With DFT (r2SCAN), we obtain for Ag1 Hf1 S3 Tl1 [P2<sub>1</sub>/m, No. 11] a ΔH<sub>f</sub> of -1.06 eV atom⁻¹.